First-principles data

Formula	Symmetry	Case	Functional	Remark	Result
CrCuBaTe3	#11	(010)-oriented surface, 10.5 Å thick film	r2SCAN	-	net spin moment 0.50 μB per atom
WIrO5	#38	W_Ir[0] center, 28-atom host supercell, chemical potentials taken from the elemental phases	MS0	doubtful: it includes the strain energy of another functional's geometry	formation energy E_f -5.26 eV
SnZnCs2TeSe3	#8	-	GAM	-	direction-averaged hole mass mh (harmonic mean) 0.683 m_e; mixing enthalpy with respect to I-42m Cs2ZnSnTe4 and I-42m Cs2ZnSnSe4 8.184 meV/atom
Au2MgCa	#123	(110)-oriented surface, 4.8 Å thick film	PBEsol	-	workfunction 3.23 eV